Task: estimate the r2SCAN result for La3Al5O12 garnet.
Answer: m*_DOS (electrons) 1.2 m₀, effective density of states for electrons at T = 300 K 3.3e+19 cm^-3, ΔE to next CB 0.18 eV, hole eff. mass 2.3 m₀, effective hole mass for density of states calculations 2.1 m₀ and N_v at 300 K 7.9e+19 cm^-3

Q: What does r2SCAN+rVV10 give for Ba8As5I in I-4?
A: The m*_DOS (electrons) is 0.74 m₀, the effective density of states for electrons at T = 300 K is 1.6e+19 cm^-3, the ΔE to next CB is 0.01 eV, the hole eff. mass is 0.92 m₀, the effective hole mass for density of states calculations is 1.0 m₀ and the N_v at 300 K is 2.5e+19 cm^-3.

Q: What does r2SCAN+rVV10 give for C9H10Br2O in P-1?
A: The m*_DOS (electrons) is 1.6 m₀, the effective density of states for electrons at T = 300 K is 5e+19 cm^-3, the ΔE to next CB is 0.19 eV, the hole eff. mass is 3.4 m₀, the effective hole mass for density of states calculations is 3.8 m₀ and the N_v at 300 K is 1.9e+20 cm^-3.

Task: estimate the r2SCAN+rVV10 result for CsNaMg2As2 in P4mm.
Answer: m*_DOS (electrons) 0.18 m₀, effective density of states for electrons at T = 300 K 1.9e+18 cm^-3, ΔE to next CB 1.07 eV, hole eff. mass 0.77 m₀, effective hole mass for density of states calculations 2.8 m₀ and N_v at 300 K 1.2e+20 cm^-3

Q: What does r2SCAN+rVV10 give for K2ZrI2Br4 in C2/m?
A: The m*_DOS (electrons) is 6.2 m₀, the effective density of states for electrons at T = 300 K is 3.9e+20 cm^-3, the ΔE to next CB is 0.00 eV, the hole eff. mass is 1.9 m₀, the effective hole mass for density of states calculations is 5.1 m₀ and the N_v at 300 K is 2.9e+20 cm^-3.

Q: What does r2SCAN give for NaPbP3O9 in P-1?
A: The m*_DOS (electrons) is 2.6 m₀, the effective density of states for electrons at T = 300 K is 1.1e+20 cm^-3, the ΔE to next CB is 0.38 eV, the hole eff. mass is 4.2 m₀, the effective hole mass for density of states calculations is 6.0 m₀ and the N_v at 300 K is 3.7e+20 cm^-3.

Q: What does r2SCAN give for Ho2CuB8O16 in Pbam?
A: The m*_DOS (electrons) is 21 m₀, the effective density of states for electrons at T = 300 K is 2.5e+21 cm^-3, the CB1–CB2 separation within the CBM spin channel is 0.00 eV, the ΔE from CBM to opposite-spin CBM is 3.02 eV, the hole eff. mass is 10 m₀ and the effective hole mass for density of states calculations is 5.3 m₀.

Task: estimate the r2SCAN+rVV10 result for RbSeS4 in P-1.
Answer: m*_DOS (electrons) 3.1 m₀, effective density of states for electrons at T = 300 K 1.4e+20 cm^-3, ΔE to next CB 0.34 eV, hole eff. mass 1.7 m₀, effective hole mass for density of states calculations 1.8 m₀ and N_v at 300 K 6.3e+19 cm^-3

Task: estimate the r2SCAN+rVV10 result for NaNpBr4 in Imma.
Answer: m*_DOS (electrons) 12 m₀, effective density of states for electrons at T = 300 K 1.1e+21 cm^-3, CB1–CB2 separation within the CBM spin channel 0.00 eV, hole eff. mass 3.2 m₀, effective hole mass for density of states calculations 6.0 m₀ and N_v at 300 K 3.7e+20 cm^-3

Task: estimate the r2SCAN+U result for LaCoF7 in P21/c.
Answer: m*_DOS (electrons) 29 m₀, effective density of states for electrons at T = 300 K 3.9e+21 cm^-3, CB1–CB2 separation within the CBM spin channel 0.00 eV, hole eff. mass 21 m₀, effective hole mass for density of states calculations 12 m₀ and N_v at 300 K 1e+21 cm^-3

Q: What does r2SCAN give for RbTlOsF6 in P312?
A: The m*_DOS (electrons) is 21 m₀, the effective density of states for electrons at T = 300 K is 2.4e+21 cm^-3, the CB1–CB2 separation within the CBM spin channel is 0.02 eV, the effective hole mass for density of states calculations is 19 m₀, the N_v at 300 K is 2.2e+21 cm^-3 and the valence-band separation E_v1 − E_v2 within the VBM spin channel is 0.60 eV.

Task: estimate the r2SCAN result for BaGa2GeO6 in C2/c.
Answer: m*_DOS (electrons) 0.38 m₀, effective density of states for electrons at T = 300 K 5.9e+18 cm^-3, ΔE to next CB 1.93 eV, hole eff. mass 4.1 m₀, effective hole mass for density of states calculations 5.2 m₀ and N_v at 300 K 3e+20 cm^-3

Task: estimate the r2SCAN+rVV10 result for C8H24N7Ta in C2/m.
Answer: m*_DOS (electrons) 14 m₀, effective density of states for electrons at T = 300 K 1.4e+21 cm^-3, ΔE to next CB 0.45 eV, hole eff. mass 13 m₀, effective hole mass for density of states calculations 7.5 m₀ and N_v at 300 K 5.2e+20 cm^-3

Q: What does r2SCAN+U give for LaCu3Fe4O12 in Im-3?
A: The m*_DOS (electrons) is 29 m₀, the effective density of states for electrons at T = 300 K is 3.9e+21 cm^-3, the CB1–CB2 separation within the CBM spin channel is 0.00 eV, the hole eff. mass is 2.2 m₀, the effective hole mass for density of states calculations is 5.3 m₀ and the N_v at 300 K is 3.1e+20 cm^-3.

Task: estimate the r2SCAN result for KTc(SO4)2 in R-3.
Answer: m*_DOS (electrons) 6.8 m₀, effective density of states for electrons at T = 300 K 4.5e+20 cm^-3, CB1–CB2 separation within the CBM spin channel 0.26 eV, ΔE from CBM to opposite-spin CBM 1.33 eV, hole eff. mass 12 m₀ and effective hole mass for density of states calculations 9.0 m₀

Task: estimate the r2SCAN+rVV10 result for Ba3Ge4P6 in P21/m.
Answer: m*_DOS (electrons) 1.1 m₀, effective density of states for electrons at T = 300 K 3e+19 cm^-3, ΔE to next CB 0.00 eV, hole eff. mass 0.66 m₀, effective hole mass for density of states calculations 0.65 m₀ and N_v at 300 K 1.3e+19 cm^-3

Task: estimate the r2SCAN+rVV10 result for SrSc2Se4 in Cmcm.
Answer: m*_DOS (electrons) 0.67 m₀, effective density of states for electrons at T = 300 K 1.4e+19 cm^-3, ΔE to next CB 0.13 eV, hole eff. mass 0.72 m₀, effective hole mass for density of states calculations 0.81 m₀ and N_v at 300 K 1.8e+19 cm^-3

Q: What does r2SCAN+U give for CsTiF4 in P4/nmm?
A: The m*_DOS (electrons) is 25 m₀, the effective density of states for electrons at T = 300 K is 3.1e+21 cm^-3, the CB1–CB2 separation within the CBM spin channel is 0.00 eV, the hole eff. mass is 16 m₀, the effective hole mass for density of states calculations is 15 m₀ and the N_v at 300 K is 1.5e+21 cm^-3.

Q: What does r2SCAN+U give for K2NiPd2O6 in C2/m?
A: The m*_DOS (electrons) is 4.4 m₀, the effective density of states for electrons at T = 300 K is 2.4e+20 cm^-3, the CB1–CB2 separation within the CBM spin channel is 0.07 eV, the hole eff. mass is 19 m₀, the effective hole mass for density of states calculations is 17 m₀ and the N_v at 300 K is 1.7e+21 cm^-3.

Task: estimate the r2SCAN+rVV10 result for BaHgSe2 in Pmc21.
Answer: m*_DOS (electrons) 0.41 m₀, effective density of states for electrons at T = 300 K 6.6e+18 cm^-3, ΔE to next CB 0.40 eV, hole eff. mass 1.3 m₀, effective hole mass for density of states calculations 1.8 m₀ and N_v at 300 K 5.9e+19 cm^-3

Q: What does r2SCAN give for BaZnO2 in Cmcm?
A: The m*_DOS (electrons) is 0.36 m₀, the effective density of states for electrons at T = 300 K is 5.4e+18 cm^-3, the ΔE to next CB is 1.22 eV, the hole eff. mass is 2.1 m₀, the effective hole mass for density of states calculations is 5.3 m₀ and the N_v at 300 K is 3e+20 cm^-3.

Q: What does r2SCAN give for CaHAsO4 in P2/c?
A: The m*_DOS (electrons) is 0.48 m₀, the effective density of states for electrons at T = 300 K is 8.4e+18 cm^-3, the ΔE to next CB is 2.39 eV, the hole eff. mass is 3.1 m₀, the effective hole mass for density of states calculations is 6.9 m₀ and the N_v at 300 K is 4.5e+20 cm^-3.

Task: estimate the r2SCAN+rVV10 result for NH4CN7 in P21.
Answer: m*_DOS (electrons) 19 m₀, effective density of states for electrons at T = 300 K 2e+21 cm^-3, ΔE to next CB 0.07 eV, hole eff. mass 11 m₀, effective hole mass for density of states calculations 11 m₀ and N_v at 300 K 8.9e+20 cm^-3

Q: What does r2SCAN+rVV10 give for RbNaIrBr6 in P312?
A: The m*_DOS (electrons) is 4.6 m₀, the effective density of states for electrons at T = 300 K is 2.5e+20 cm^-3, the CB1–CB2 separation within the CBM spin channel is 1.99 eV, the hole eff. mass is 5.4 m₀, the effective hole mass for density of states calculations is 6.5 m₀ and the N_v at 300 K is 4.2e+20 cm^-3.

Q: What does r2SCAN+U give for Cu2CoF9 in C2/m?
A: The m*_DOS (electrons) is 3.4 m₀, the effective density of states for electrons at T = 300 K is 1.6e+20 cm^-3, the CB1–CB2 separation within the CBM spin channel is 0.22 eV, the hole eff. mass is 14 m₀, the effective hole mass for density of states calculations is 9.1 m₀ and the N_v at 300 K is 6.8e+20 cm^-3.

Task: estimate the r2SCAN+U result for Fr2Fe3F8 in C2/m.
Answer: m*_DOS (electrons) 0.29 m₀, effective density of states for electrons at T = 300 K 3.9e+18 cm^-3, CB1–CB2 separation within the CBM spin channel 2.17 eV, ΔE from CBM to opposite-spin CBM 0.20 eV, effective hole mass for density of states calculations 26 m₀ and N_v at 300 K 3.4e+21 cm^-3

Task: estimate the r2SCAN+rVV10 result for BeGa2Te4 in I-4.
Answer: m*_DOS (electrons) 0.57 m₀, effective density of states for electrons at T = 300 K 1.1e+19 cm^-3, ΔE to next CB 0.09 eV, hole eff. mass 0.44 m₀, effective hole mass for density of states calculations 1.2 m₀ and N_v at 300 K 3.5e+19 cm^-3

Q: What does r2SCAN+U give for K2AgUCl8 in P2/m?
A: The m*_DOS (electrons) is 9.4 m₀, the effective density of states for electrons at T = 300 K is 7.3e+20 cm^-3, the CB1–CB2 separation within the CBM spin channel is 0.00 eV, the ΔE from CBM to opposite-spin CBM is 0.48 eV, the hole eff. mass is 5.7 m₀ and the effective hole mass for density of states calculations is 5.6 m₀.

Q: What does r2SCAN give for zirconium(IV) selenide in P21/m?
A: The m*_DOS (electrons) is 0.73 m₀, the effective density of states for electrons at T = 300 K is 1.6e+19 cm^-3, the ΔE to next CB is 0.35 eV, the hole eff. mass is 0.47 m₀, the effective hole mass for density of states calculations is 0.93 m₀ and the N_v at 300 K is 2.2e+19 cm^-3.

Task: estimate the r2SCAN+rVV10 result for Pr4N2Te3 in Pnma.
Answer: m*_DOS (electrons) 1.4 m₀, effective density of states for electrons at T = 300 K 4e+19 cm^-3, ΔE to next CB 0.00 eV, hole eff. mass 0.57 m₀, effective hole mass for density of states calculations 1.1 m₀ and N_v at 300 K 2.9e+19 cm^-3

Task: estimate the r2SCAN result for PbBiVO5 in C2/m.
Answer: m*_DOS (electrons) 1.3 m₀, effective density of states for electrons at T = 300 K 3.6e+19 cm^-3, ΔE to next CB 0.43 eV, hole eff. mass 1.6 m₀, effective hole mass for density of states calculations 2.2 m₀ and N_v at 300 K 8.1e+19 cm^-3

Q: What does r2SCAN+rVV10 give for C13H13FO4 in P21?
A: The m*_DOS (electrons) is 5.4 m₀, the effective density of states for electrons at T = 300 K is 3.1e+20 cm^-3, the ΔE to next CB is 0.12 eV, the hole eff. mass is 39 m₀, the effective hole mass for density of states calculations is 19 m₀ and the N_v at 300 K is 2.1e+21 cm^-3.